Computed values

W3Mo8 (C2/m), Ta substituting for Mo (site 4 of 4), 1 in 24 | DFT (r2SCAN) | unit cell dimension a 9.991 Å | b 3.158 Å | length of lattice vector c 11.40 Å | mean distance between the dopant and its 8 nearest neighbours 2.756 Å | volume change per atom 0.388 %